Ba2Li2S5U (C2/m); DFT-r2SCAN; ΔE_f -2.0 eV atom⁻¹
MnMo4Ta5 (P4/mmm); DFT-r2SCAN; Ta-5d N(E_F) per eV per Ta atom 0.30; Mo-4d N(E_F) per eV per Mo atom 0.53; Mn-3d N(E_F) per eV per Mn atom 0.53
LaMg6Y (R-3m); DFT-r2SCAN; mean Bader effective charge Q_B of La 0.52 e; mean Bader effective charge Q_B of Y 0.90 e; mean Bader effective charge Q_B of Mg -0.24 e
Pt3Rh (Cmmm); DFT-r2SCAN; reflectance at a wavelength of 450 nm 73 %; reflectance at a wavelength of 550 nm 76 %; reflectance at a wavelength of 633 nm 78 %; reflectance at a wavelength of 650 nm 79 %
As2CuMn2O2Sr2 (I-4m2); DFT-r2SCAN; volume dependence of the magnetic moment, ∂ln m/∂ln V 0.25; B 75.1 GPa
Cr5Os (P4/mmm); DFT-r2SCAN; mean Bader atomic volume of chromium 11.7 Å^3; mean Bader atomic volume of osmium 18.6 Å^3
AlSnS2 (R-3m); DFT-r2SCAN; Al-3p N(E_F) per eV per Al atom 0.009; Sn-5s N(E_F) per eV per Sn atom 0.13; Sn-5p N(E_F) per eV per Sn atom 0.30; S-3p N(E_F) per eV per S atom 0.094
K2MgS6Zr2 (C2/m); r2SCAN+rVV10; cell volume per atom 24 Å³ per atom
RhSi3Y2 (P63/mmc); DFT-r2SCAN; cell volume per atom 19 Å³ per atom
MnMo4Nb5 (P4/mmm); DFT-r2SCAN; cell volume per atom 16 Å³ per atom
Cl3NaTl (R3); r2SCAN+rVV10; nearest-neighbour Tl–Cl distance 2.60 Å; nearest-neighbour Na–Cl distance 2.72 Å
Na2O7TeU (Ama2); DFT-r2SCAN; elastic tensor component C11 190 GPa; elastic tensor component C12 69.0 GPa; elastic tensor component C13 45.0 GPa; elastic tensor component C22 168 GPa; elastic tensor component C23 61.1 GPa; elastic tensor component C33 99.2 GPa
Ag3Hg2In3Te8 (P-4); r2SCAN+rVV10; bulk/shear modulus ratio 3.29; longitudinal sound velocity 3.11 km s⁻¹; transverse sound velocity 1.45 km s⁻¹; mean acoustic wave velocity 1.63 km s⁻¹; Debye temperature (Θ_D) 150 K; theoretical minimum κ_L 0.32 W m-1 K-1
LaRhAs (P63/mmc); DFT-r2SCAN; reflectance at a wavelength of 450 nm 41 %; reflectance at a wavelength of 550 nm 43 %; reflectance at a wavelength of 633 nm 48 %; reflectance at a wavelength of 650 nm 49 %
CuO5TiZr (P212121); DFT-r2SCAN; dE_g/dP 0.2 meV/GPa; calculated volume deformation potential of the band gap a_V -0.03 eV; calculated a_V (lowest direct gap) -0.45 eV; volume dependence of the magnetic moment, ∂ln m/∂ln V 0.07; B 154 GPa
Ca4Ga2N (I41/amd); DFT-r2SCAN (remark: metallic, and in good metals electrons carry most of the heat); bulk/shear modulus ratio 1.39; longitudinal sound velocity 5.47 km s⁻¹; transverse sound velocity 3.31 km s⁻¹; mean acoustic wave velocity 3.66 km s⁻¹; Debye temperature (Θ_D) 383 K; theoretical minimum κ_L 0.83 W m-1 K-1